DFT results

Compound, Symmetry, System, Functional, Remark, Result
gaseous PbH, -, name: lead monohydride, binary-encounter-Bethe (BEB) theory on Hartree-Fock orbitals with an ωB97M-V threshold, "not checked against measurements; too low, as an outer core shell is left out", electron-impact total ionization cross section (TICS) at 50 eV 5.75 Å²; electron-impact total ionization cross section (TICS) at 70 eV 5.35 Å²; electron-impact total ionization cross section (TICS) at 100 eV 4.67 Å²; electron-impact total ionization cross section (TICS) at 200 eV 3.20 Å²; electron-impact total ionization cross section (TICS) at 500 eV 1.68 Å²; electron-impact total ionization cross section (TICS) at 1000 eV 0.972 Å²
amorphous SiO₂ surface with 4.1 OH groups per nm², -, "band of the Hf-N stretch of N bonded to two C and Hf (mixed with the skeletal bend at N bonded to two C and Hf; one mode per cell) at the reacting site after the step O-H* + O-Hf(C5H5)(NMe2)2* → (O)2Hf(C5H5)(NMe2)* + HNMe2 (earlier: HfCp(NMe2)3 binds at O-H and loses NMe2 as HNMe2), 1.5 nm² per periodic cell", GGA-PBEsol, "such values missed their lab check in r2SCAN+rVV10; one small patch, and a learned potential made the glass; the product may have lower forms; less sure, as it couples to atoms that were held", wave number (harmonic) 498 cm^-1
silicon (100) surface in the 2×1 reconstruction with one hydrogen atom bonded to each dimer atom, -, "Zr atom (in C6H18N3Zr; bonded to 3 N, and to Si of the surface) of the adsorbed product of the step Si-H* + Zr(NMe2)4 → Si-Zr(NMe2)3* + HNMe2, coverage = 0.85/nm2", r2SCAN ΔSCF on r2SCAN+rVV10 geometries, "its lab check passed, but had no case like this; its calibration, in a metal, may not carry over; the product may have lower forms; less sure for a transition metal in a compound", "Zr 3d5/2 binding energy (referenced to the vacuum level of the adsorbate-free surface, calibrated to one measured line) 185.10 eV"
4-formula-unit SrTiO₃ perovskite supercell with 1 La substituted for Sr and 1 Al for Ti, -, "lowest-energy ordering found, film strained -3% biaxially in the (001) plane, symmetry P2, pseudocubic axes chosen so that a ≤ b", PBEsol on r2SCAN+rVV10 geometries, not checked against measurements; for one orientation of the dopants, site-averaged aa component of the O Born effective charge tensor -2.93 e; site-averaged b-axis Born effective charge of oxygen -3.01 e; mean O Born charge Z* parallel to the c axis -2.85 e
B2 RuAl, Pm-3m, r2SCAN structure, LAK + Boltzmann transport with a constant relaxation time, the same calculation in r2SCAN missed its lab check on Hall coefficients for a constant mean free path, "normal Hall coefficient at 295 K (low field, negative for n-type conduction) 1.15 ×10⁻¹⁰ m³/C"
surface reaction Ti(HBr)NBr₂_ads → TiNBr₂_ads + HBr_ads at the N/Ti-terminated (100) surface of TiN, -, -, optB88-vdW//rev-vdW-DF2, the same calculation in rev-vdW-DF2 missed its lab check; a bond is so stretched that an adsorbate may be little more than its pieces; freeing the products takes more than this barrier; a reactant or product has no intact minimum, activation barrier relative to the adsorbed reactant 0.03 eV
β-Si3N4(0001) with 6.0 NH2 and 6.0 NH per nm², -, "reaction N-H* + ZrCl4 → N-ZrCl3* + HCl (first ligand exchange), 1.50 nm² cell", transition-state theory on r2SCAN+rVV10, this method missed its lab check on barriers; a higher saddle may lie on the way; other bonds change too; the products lie above the transition state, "log10 of the surface reaction rate constant in s⁻¹, starting from the adsorbed state, at 100 °C -0.3; log10 of the surface reaction rate constant in s⁻¹, starting from the adsorbed state, at 200 °C 2.5; log10 of the surface reaction rate constant in s⁻¹, starting from the adsorbed state, at 300 °C 4.4; log10 of the surface reaction rate constant in s⁻¹, starting from the adsorbed state, at 400 °C 5.7"
gas-phase dissociative electron attachment e⁻ + PbMe → Pb⁻ + CH3, -, -, CCSD(T)//ωB97X-D3(BJ), not checked against measurements, 0 K thermochemical threshold energy 1.04 eV
amorphous InGaZnO₄ with a low mass density of 5.24 g cm⁻³, -, "In atom (with a share of the trapped electrons; neighbours O at 2.15, 2.29, 2.31 and 2.54 Å; nearest metal In at 2.86 Å; 3.44 Å from the defect) at interstitial H (charge -1; as a hydroxyl; nearest metals In at 2.6 Å, Zn at 2.6 Å, Ga at 3.0 Å, Ga at 3.0 Å and Ga at 3.1 Å)", r²SCAN, "such values missed their lab check, which had only other elements; a learned potential made the glass; metals trap two of the electrons, and in HSE06 such forms are almost never as stable as charge +1", ¹¹⁵In nuclear quadrupole coupling constant (C_Q) -378 MHz; asymmetry parameter of the nuclear quadrupole interaction 0.78
gas-phase dissociative ionization e⁻ + Ir(MeCp)(chd) → Ir(MeCp)⁺ + chd + 2 e⁻, -, "chd: 1,3-cyclohexadiene", ωB97M-V//ωB97X-D3(BJ), not checked against measurements, 0 K thermochemical threshold energy 11.01 eV
gas-phase dissociative electron attachment e⁻ + SeH(SiMe3) → SeH + SiMe3⁻, -, -, PBE0-D3(BJ)//ωB97X-D3(BJ), not checked against measurements, 0 K thermochemical threshold energy 2.76 eV
hydroxylated α-Al₂O₃(0001) (15.3 bridging OH/nm²), -, "O atom (in C6H17HfN2O; bonded to H and Hf; accepting an H bond from O) of the adsorbed product of the step O-Hf(NEtMe)3* + H2O → O-Hf(NEtMe)2(OH)* + HNEtMe (earlier: Hf(NEtMe)4 binds at O-H and loses NEtMe as HNEtMe), coverage = 0.73/nm2", HSE06 ΔSCF on r2SCAN+rVV10 geometries, "its lab check passed, but had no case like this; the product may have lower forms", "O 1s binding energy (referenced to the vacuum level of the adsorbate-free surface, calibrated to one measured line) 535.07 eV; O 1s CLS relative to the substrate component 0.92 eV"
amorphous Ga-Zn oxide (Ga:Zn = 5:1), -, "Ga atom (neighbours O at 1.82, 1.83 and 1.89 Å; nearest metal Ga at 2.72 Å; 1.71 Å from the defect) with the most spin in its sphere at an O vacancy (charge +1; the missing O was bonded to 3 Ga; nearest metals Ga at 1.6 Å, Ga at 1.7 Å, Ga at 2.6 Å, Ga at 3.3 Å and Ga at 3.4 Å)", HSE06 on r2SCAN geometries, not checked against measurements; a learned potential made the glass; the structure isn't a minimum in HSE06; this method's Ga and In couplings were 30 to 70% too small in two measured radicals; the isotropic part lacks core polarization; this form is never the stable one in HSE06, isotropic ⁶⁹Ga hyperfine interaction A_iso 968 MHz; smallest-magnitude principal value of the ⁶⁹Ga hyperfine tensor 904 MHz; principal ⁶⁹Ga HFCC (middle in magnitude) 906 MHz; ⁶⁹Ga hyperfine principal value (largest in magnitude) 1094 MHz
the gas-phase oxidative addition RhCp + HCl → RhHCpCl, -, -, PW6B95-D3(BJ)//ωB97X-D3(BJ), the same calculation in ωB97M-V missed its lab check on transition metals' reaction enthalpies, H(products) − H(reactants) at 298 K -178.6 kJ/mol
bare NiAl(110) versus amorphous SiO2 with 4.1 OH per nm², -, "initial uptake of HfCl4 with no inhibitor, precursor at 10 Pa", transition-state theory on r2SCAN+rVV10 (no better than guessing on published processes), "this method missed its lab check on sticking probabilities; first steps on ideal surfaces, not a film's selectivity; one patch of a glass that a learned potential made; the slab has a lower form; this approach missed its lab check on selectivity; uptake on NiAl(110) may be too high", "log₁₀ of the uptake selectivity ratio, NiAl(110) over SiO₂, at 150 °C 0.0"
free-standing (001) slab of polar orthorhombic (Pca21) HfO₂ with 6 cation layers, -, "polar axis [001], 26 Å² surface cell with 1 × (N substituted for O on the P+ surface, H⁺ adsorbed on the P− surface)", HSE06 on r2SCAN+rVV10 geometries, this method missed its lab check; sensitive to the arrangement of H; the k-mesh can miss a band edge, ionization energy from the bulk VBM at the positive polar surface 8.20 eV; ionisation energy I from bulk Ev at the surface with negative bound charge 7.56 eV
gas-phase dissociation BMe(AsH3)⁻ → B(AsH3) + CH3⁻, -, -, ωB97M-V//ωB97X-D3(BJ), not checked against measurements; the ion is at best metastable, ΔE_diss(0 K) 3.82 eV
hydrogenated amorphous silicon carbide (SiC:H) with 42% H (modelled as Si40C44H60), -, "reaction Si-H + H2 → Si-H + H2 of one molecule with one Si-H bond, at one 1.48 Å bond picked as typical, with the attacked Si bonded to H at 1.48, C at 1.85, C at 1.87 and C at 1.89 Å, and the leaving H to 1 Si", r2SCAN on r2SCAN+rVV10 geometries, not checked against measurements; the glass is a bond-switching model, initial-state energy (molecule next to the bond) referenced to the free gas and the bare glass 0.01 eV
YPd, Cmcm, -, r²SCAN, -, cell parameter a 3.7325 Å; lattice parameter b 10.4854 Å; c 4.5607 Å
monoclinic P21/c HfO₂ with 12.5% cation-site Al doping and 3.12% of O sites vacant for charge compensation, -, "on a (001) polar-phase template at +2% epitaxial strain, in its own energetically favored orientation, one Hf₂₈Al₄O₆₂ quasirandom configuration", GGA-PBEsol, not checked against measurements, "mean static k value at fixed strain 18.7; clamped out-of-plane static permittivity, with the long and twofold axes both in the film plane 21.4; ⟨ε∞⟩ 4.75; lowest principal low-frequency permittivity at constant strain, electronic plus ionic 15.4; intermediate principal static dielectric constant at constant strain 19.1; largest principal static dielectric constant at fixed strain 21.7"
surface dissociation step CCHCHCHCHC(ad) → 2 CHCHC(ad) on ruthenium(101̄5), -, -, harmonic transition-state theory on optB88-vdW//rev-vdW-DF2, the same calculation in rev-vdW-DF2 missed its lab check on barriers, log10 of the rate constant of the forward reaction in s⁻¹ at 200 °C 5.5; log10 of the rate constant of the forward reaction in s⁻¹ at 300 °C 6.8; log10 of the rate constant of the forward reaction in s⁻¹ at 400 °C 7.7; log10 of the reverse reaction rate per site in s⁻¹ at unit coverages and 300 °C 5.0
dissociative ionization of gaseous SnCl₄(PH₃) to SnCl₄⁺ + PH₃ + 2e⁻ by electron impact, -, -, ωB97M-V//ωB97X-D3(BJ), not checked against measurements, 0 K thermochemical threshold energy 11.32 eV
interstitial H near the interface of Hf₀.₅Zr₀.₅O₂/SiO₂ on Si(001), -, "1.4 Å into the amorphous Hf0.5Zr0.5O2 from interface 3, the second interface of SiO2 with Hf0.5Zr0.5O2, bonded to 1 O at charge +1, bonded to 2 Hf + 1 Zr at charge -1, Fermi level at the VBM of Si, against H2 molecules", HISS, one site in one model; includes a wider rearrangement of the stack; its depth differs with its charge; not checked against measurements, formation energy of the defect with charge q = -1 1.01 eV
C-type (bixbyite) In₂O₃(111) without adsorbates, -, "surface In atom (bonded to 5 O, and to Cl of the adsorbate; 1.2 Å below the adsorbate-free surface's top heavy atom) beside the adsorbed product of the step MoO2Cl2 → MoO2Cl* + Cl*, coverage = 0.56/nm2", r2SCAN ΔSCF on r2SCAN+rVV10 geometries, "its lab check passed, but had no case like this; its calibration, in a metal, may not carry over; the product may have lower forms", "In 3d5/2 binding energy (referenced to the vacuum level of the adsorbate-free surface, calibrated to one measured line) 449.72 eV"